{"compound": "Al7P5As2", "space_group": "R3m", "system": "Ge substituting for As (site 1 of 2), 1 in 8", "method": "optB88-vdW", "remark": "doubtful: the moment doesn't fit the electron count, so bands are partly filled on this k-mesh", "net μ_spin per cell [Bohr magnetons]": 0.555, "largest single-site spin moment (m_max) [Bohr magnetons]": 0.120}
{"compound": "NiSi2", "space_group": "Fm-3m", "method": "r²SCAN+rVV10", "DOS near E_F (about ±0.4 eV) [states/eV per atom]": 0.282}
{"compound": "Ag5Cu2Au", "space_group": "Pmm2", "method": "MACE-MPA-0 (machine-learned potential)", "bulk modulus B_0 [GPa]": 94}
{"compound": "(001) NiCuAl surface", "space_group": "Cmcm", "system": "3.8 Å film", "method": "LDA", "WF [eV]": 4.86}